According to r2SCAN+rVV10, one CH4 molecule in ordinary-density a-SiO$_2$ constructed with a bond-switching algorithm (lowest-energy interstitial site of one cell, centre 3.2 Å from the nearest pristine host atom, shortest contact with the host H···O 2.65 Å, static configuration) (remark: the glass is a bond-switching model) has a highest harmonic normal-mode frequency of the gas species with the glass network fixed of 3140 cm-1, a harmonic vibrational frequency of the guest's 2nd highest mode with the glass atoms frozen of 3130 cm-1, a 3rd highest harmonic vibrational wavenumber of the guest in the rigid glass of 3120 cm-1, a 4th highest harmonic frequency of the guest (host atoms fixed) of 3010 cm-1, a 5th highest harmonic frequency of the guest (host atoms fixed) of 1540 cm-1 and a 6th highest harmonic frequency of the guest (host atoms fixed) of 1540 cm-1.